When Si on Pd's site paired with one Pd vacancy in PdSi in #62 is calculated with r2SCAN + transition-state theory with r2SCAN vibrations (remark: this method missed its lab check on diffusion in compounds; a lower path may exist), the log10 of the defect's own diffusion coefficient in cm²/s at 300 °C (along c) is -20.2. We ran RPBE + transition-state theory with r2SCAN vibrations on the Pd vacancy on the Pd/Si-terminated (10$\bar{1}$0) surface of Fe$_2$P-type Pd$_2$Si (unreconstructed, termination with the lowest surface energy) (remark: the same calculation in r2SCAN missed its lab check on pure metals' adatoms; the vibrations may not be converged with the k-points; a lower path may exist; the crystal distorts easily, so it may depend on the cell; may be far off, as the crystal is nearly unstable) and found that its log10 of the defect's own diffusion coefficient in cm²/s at 300 °C (across [001]) is -11.7, its log10 of the surface mass-transport diffusivity δD in cm³/s at 100 °C (across [001], stoichiometric crystal) is -31.7, its log10 of the surface mass-transport diffusivity δD in cm³/s at 300 °C (across [001], stoichiometric crystal) is -24.1 and its log10 of the surface mass-transport diffusivity δD in cm³/s at 400 °C (across [001], stoichiometric crystal) is -22.1. We ran RPBE + transition-state theory with r2SCAN vibrations on the Rh vacancy on Si-terminated B20 RhSi(110) (unreconstructed, termination with the lowest surface energy) (remark: the same calculation in r2SCAN missed its lab check on pure metals' adatoms; a lower path may exist) and found that its log10 of the defect's own diffusion coefficient in cm²/s at 300 °C (along [001]) is -18.9, its log10 of the surface mass-transport diffusivity δD in cm³/s at 100 °C (along [001], stoichiometric crystal) is -45.1, its log10 of the surface mass-transport diffusivity δD in cm³/s at 300 °C (along [001], stoichiometric crystal) is -32.6 and its log10 of the surface mass-transport diffusivity δD in cm³/s at 400 °C (along [001], stoichiometric crystal) is -29.1. When the Al vacancy on Al-terminated D513 Ni2Al3(10-10) (unreconstructed, termination with the lowest surface energy) is calculated with RPBE + transition-state theory with r2SCAN vibrations (remark: the same calculation in r2SCAN missed its lab check on pure metals' adatoms), the log10 of the defect's own diffusion coefficient in cm²/s at 300 °C (along [010]) is -12.5, the log10 of the surface mass-transport diffusivity δD in cm³/s at 100 °C (along [010], stoichiometric crystal) is -34.6, the log10 of the surface mass-transport diffusivity δD in cm³/s at 300 °C (along [010], stoichiometric crystal) is -25.6 and the log10 of the surface mass-transport diffusivity δD in cm³/s at 400 °C (along [010], stoichiometric crystal) is -23.1. When a vacant vanadium site in VSi$_2$ in #180 is calculated with RPBE + transition-state theory with r2SCAN vibrations (remark: the same calculation in r2SCAN missed its lab check on diffusion in compounds; a lower path may exist; uses lower magnetic states in which it wasn't relaxed), the log10 of the defect's own diffusion coefficient in cm²/s at 300 °C (along c) is -39.7. We ran RPBE + transition-state theory with r2SCAN vibrations on the Ta adatom on the mixed Si/Ta-terminated Ta$_2$Si(101) surface (CuAl$_2$ structure) (unreconstructed, termination with the lowest surface energy) (remark: the same calculation in r2SCAN missed its lab check on pure metals' adatoms; its lowest form is Ta on Si's site plus Si adatom; a lower path may exist; this ideal face wouldn't be stable in equilibrium) and found that its log10 of the defect's own diffusion coefficient in cm²/s at 300 °C (across [-1-11]) is -23.0, its log10 of the surface mass-transport diffusivity δD in cm³/s at 100 °C (across [-1-11], stoichiometric crystal) is -48.3, its log10 of the surface mass-transport diffusivity δD in cm³/s at 300 °C (across [-1-11], stoichiometric crystal) is -35.2 and its log10 of the surface mass-transport diffusivity δD in cm³/s at 400 °C (across [-1-11], stoichiometric crystal) is -31.6. When the Nb adatom on the Nb/Si-terminated (11$\bar{2}$0) surface of C40 NbSi$_2$ (unreconstructed, termination with the lowest surface energy) is calculated with PBEsol + transition-state theory with r2SCAN vibrations (remark: the same calculation in r2SCAN missed its lab check on pure metals' adatoms; a lower path may exist; this ideal face wouldn't be stable in equilibrium), the log10 of the defect's own diffusion coefficient in cm²/s at 300 °C (across [001]) is -22.1, the log10 of the surface mass-transport diffusivity δD in cm³/s at 100 °C (across [001], stoichiometric crystal) is -58.2, the log10 of the surface mass-transport diffusivity δD in cm³/s at 300 °C (across [001], stoichiometric crystal) is -41.0 and the log10 of the surface mass-transport diffusivity δD in cm³/s at 400 °C (across [001], stoichiometric crystal) is -36.2. We ran RPBE + transition-state theory with r2SCAN vibrations on a vacant Al site in Ni$_5$Al$_3$ in #65 (a < b setting) (remark: the same calculation in r2SCAN missed its lab check on diffusion in compounds; a lower path may exist) and found that its log10 of the defect's own diffusion coefficient in cm²/s at 300 °C (along a) is -19.4. When a missing silicon atom on the C49 ZrSi$_2$(001) surface terminated by both silicon and zirconium (ideal, unreconstructed surface) is calculated with RPBE + transition-state theory with r2SCAN vibrations (remark: the same calculation in r2SCAN missed its lab check on pure metals' adatoms; this ideal face wouldn't be stable in equilibrium), the log10 of the defect's own diffusion coefficient in cm²/s at 300 °C (along [100]) is -9.7, the log10 of the surface mass-transport diffusivity δD in cm³/s at 100 °C (along [100], stoichiometric crystal) is -33.3, the log10 of the surface mass-transport diffusivity δD in cm³/s at 300 °C (along [100], stoichiometric crystal) is -25.1 and the log10 of the surface mass-transport diffusivity δD in cm³/s at 400 °C (along [100], stoichiometric crystal) is -22.9. We ran RPBE + transition-state theory with r2SCAN vibrations on the aluminum vacancy on the aluminum-terminated (210) face of RhAl in the CsCl structure (unreconstructed, termination with the lowest surface energy) (remark: the same calculation in r2SCAN missed its lab check on pure metals' adatoms) and found that its log10 of the defect's own diffusion coefficient in cm²/s at 300 °C (along [001]) is -12.0, its log10 of the surface mass-transport diffusivity δD in cm³/s at 100 °C (along [001], stoichiometric crystal) is -28.7, its log10 of the surface mass-transport diffusivity δD in cm³/s at 300 °C (along [001], stoichiometric crystal) is -21.9 and its log10 of the surface mass-transport diffusivity δD in cm³/s at 400 °C (along [001], stoichiometric crystal) is -20.0. We ran r2SCAN + transition-state theory with r2SCAN vibrations on the Rh adatom on Rh-terminated Pnma Rh2Si(100) (unreconstructed, termination with the lowest surface energy) (remark: this method missed its lab check on pure metals' adatoms) and found that its log10 of the defect's own diffusion coefficient in cm²/s at 300 °C (along [010]) is -11.3, its log10 of the surface mass-transport diffusivity δD in cm³/s at 100 °C (along [010], stoichiometric crystal) is -30.5, its log10 of the surface mass-transport diffusivity δD in cm³/s at 300 °C (along [010], stoichiometric crystal) is -23.4 and its log10 of the surface mass-transport diffusivity δD in cm³/s at 400 °C (along [010], stoichiometric crystal) is -21.4. We ran RPBE + transition-state theory with r2SCAN vibrations on an Al adatom on the (331) surface of fcc Al (ideal, unreconstructed surface) (remark: the same calculation in r2SCAN missed its lab check) and found that its log10 of the defect's own diffusion coefficient in cm²/s at 300 °C (across [-110]) is -7.4, its log10 of the surface mass-transport diffusivity δD in cm³/s at 100 °C (across [-110]) is -21.1, its log10 of the surface mass-transport diffusivity δD in cm³/s at 300 °C (across [-110]) is -17.0 and its log10 of the surface mass-transport diffusivity δD in cm³/s at 400 °C (across [-110]) is -15.9.